Simulation summary

Co2PtNi6 [C2/m, No. 12] | HSE06 | magnetization M 1.02 Bohr magnetons per atom
Ca3IrAl3Si2 [P-62m], (10-10) surface, 5.9 Å film | HSE06 | mean density of states in a window of roughly ±0.2 eV centred on EF 0.871 states/eV per atom
Cu2C2N2TeS [Pm, No. 6] | r2SCAN+SOC | calculated band-gap energy 1.80 eV
Ga2AlAsSe3 [Cm, No. 8], Hg atom occupying an Al lattice site, sublattice concentration 1/6 | r²SCAN | substitution energy 2.16 eV